DFT-r2SCAN gives trigonal SrBi2O6 (P-31m, #162) a direction-averaged CLTE at 300 K (full QHA with r2SCAN) of 6.9 10⁻⁶/K and a proportion of the positive part of the thermal expansion coefficient α at 300 K cancelled by phonons with Grüneisen parameter γ < 0, from the r2SCAN functional of 8 %.
DFT-r2SCAN gives TiRhSi (Pnma) a direction-averaged CLTE at 300 K (full QHA with r2SCAN) of 8.3 10⁻⁶/K and a proportion of the positive part of the thermal expansion coefficient α at 300 K cancelled by phonons with Grüneisen parameter γ < 0, from the r2SCAN functional of 0.00 %.
DFT-r2SCAN gives Y2MoO6 (P212121) a direction-averaged CLTE at 300 K (full QHA with r2SCAN) of 9.5 10⁻⁶/K and a proportion of the positive part of the thermal expansion coefficient α at 300 K cancelled by phonons with Grüneisen parameter γ < 0, from the r2SCAN functional of 0.00 %.
DFT-r2SCAN gives ScTi3N4 (R-3m) a direction-averaged CLTE at 300 K (full QHA with r2SCAN) of 7.6 10⁻⁶/K and a proportion of the positive part of the thermal expansion coefficient α at 300 K cancelled by phonons with Grüneisen parameter γ < 0, from the r2SCAN functional of 0.00 %.
DFT-r2SCAN gives Sc3RhO (Cmcm) a direction-averaged CLTE at 300 K (full QHA with r2SCAN) of 13.3 10⁻⁶/K and a proportion of the positive part of the thermal expansion coefficient α at 300 K cancelled by phonons with Grüneisen parameter γ < 0, from the r2SCAN functional of 0.00 %.
DFT-r2SCAN gives ZrMnGe (P-62m) a direction-averaged CLTE at 300 K (full QHA with r2SCAN) of 9.5 10⁻⁶/K and a proportion of the positive part of the thermal expansion coefficient α at 300 K cancelled by phonons with Grüneisen parameter γ < 0, from the r2SCAN functional of 0.00 %.
r²SCAN+rVV10 predicts that cubic SnAs2 (Pa-3, #205) has a direction-averaged CLTE at 300 K (full QHA with r2SCAN) of 13.0 10⁻⁶/K and a proportion of the positive part of the thermal expansion coefficient α at 300 K cancelled by phonons with Grüneisen parameter γ < 0, from the r2SCAN functional of 0.00 %.
DFT-r2SCAN gives rhombohedral Ta7Cr (R-3m, #166) a direction-averaged CLTE at 300 K (full QHA with r2SCAN) of 6.5 10⁻⁶/K and a proportion of the positive part of the thermal expansion coefficient α at 300 K cancelled by phonons with Grüneisen parameter γ < 0, from the r2SCAN functional of 0.00 %.
DFT-r2SCAN predicts that tetragonal MgGaAlO4 (P4122, #91) has a direction-averaged CLTE at 300 K (full QHA with r2SCAN) of 5.8 10⁻⁶/K and a proportion of the positive part of the thermal expansion coefficient α at 300 K cancelled by phonons with Grüneisen parameter γ < 0, from the r2SCAN functional of 0.00 %.
DFT-r2SCAN predicts that orthorhombic BaTb2MgO5 (Pnma, #62) has a direction-averaged CLTE at 300 K (full QHA with r2SCAN) of 10.7 10⁻⁶/K and a proportion of the positive part of the thermal expansion coefficient α at 300 K cancelled by phonons with Grüneisen parameter γ < 0, from the r2SCAN functional of 0.00 %.
DFT-r2SCAN gives orthorhombic Sc5Pd2Ga5 (Immm, #71) a direction-averaged CLTE at 300 K (full QHA with r2SCAN) of 14.0 10⁻⁶/K and a proportion of the positive part of the thermal expansion coefficient α at 300 K cancelled by phonons with Grüneisen parameter γ < 0, from the r2SCAN functional of 0.00 %.
DFT-r2SCAN gives orthorhombic Y2Cu3Ga5 (Ibam, #72) a direction-averaged CLTE at 300 K (full QHA with r2SCAN) of 15.4 10⁻⁶/K and a proportion of the positive part of the thermal expansion coefficient α at 300 K cancelled by phonons with Grüneisen parameter γ < 0, from the r2SCAN functional of 0.00 %.
r²SCAN+rVV10 gives tetragonal BaCuSn3 (I4mm, #107) a direction-averaged CLTE at 300 K (full QHA with r2SCAN) of 18.0 10⁻⁶/K and a proportion of the positive part of the thermal expansion coefficient α at 300 K cancelled by phonons with Grüneisen parameter γ < 0, from the r2SCAN functional of 0.00 %.
DFT-r2SCAN predicts that orthorhombic MgHf3N (Cmcm, #63) has a direction-averaged CLTE at 300 K (full QHA with r2SCAN) of 8.3 10⁻⁶/K and a proportion of the positive part of the thermal expansion coefficient α at 300 K cancelled by phonons with Grüneisen parameter γ < 0, from the r2SCAN functional of 0.00 %.
DFT-r2SCAN gives tetragonal MoB (I41/amd, #141) a direction-averaged CLTE at 300 K (full QHA with r2SCAN) of 5.6 10⁻⁶/K and a proportion of the positive part of the thermal expansion coefficient α at 300 K cancelled by phonons with Grüneisen parameter γ < 0, from the r2SCAN functional of 0.00 %.
DFT-r2SCAN predicts that tetragonal SrAu2F8 (I422, #97) has a direction-averaged CLTE at 300 K (full QHA with r2SCAN) of 22.7 10⁻⁶/K and a proportion of the positive part of the thermal expansion coefficient α at 300 K cancelled by phonons with Grüneisen parameter γ < 0, from the r2SCAN functional of 1 %.